Ba₂Br₅ in No. 72; PBEsol; lowest zone-centre optic mode frequency (negative when imaginary) 41.58 cm-1
RbCrTeS in No. 8; WC (remark: doubtful: it includes the strain energy of another functional's geometry); formation energy per atom -0.75 eV per atom
CdCuAg₄ in No. 12; HSE06; lowest zone-centre optic mode frequency (negative when imaginary) 61.44 cm-1
PrIrSi in P4/nmm; PET-OMat-S (machine-learned potential); lowest zone-centre optic mode frequency (negative when imaginary) 106.3 cm-1